DFT results

orthorhombic Cu2GeSe3 in Imm2, #44, As substitutional on Se (As_Se) (next to 3 Cu and 1 Ge), 1 in 15 by SG4 → density of states within about 0.4 eV of the Fermi level 0.248 states/eV per atom
strontium lutetium bismuth oxide (Sr2LuBiO6) in R-3, #148, W substitutional on Bi (W_Bi), 1 in 4 by HSE06 → theoretical widest gap near the Fermi level 3.104 eV, theoretical gap between filled and empty levels 0.000 eV
La2AsSb in R-3m by OFR2 → density of states within about 0.4 eV of the Fermi level 0.155 states/eV per atom
intermetallic MgTbNi(0 0 1) slab in Cmcm, #63, 9.9 Å film by PBEsol → density of states within about 0.2 eV of the Fermi level 2.923 states/eV per atom, spin polarisation near the Fermi level -72.91 %, largest spin moment on one atom 5.898 μB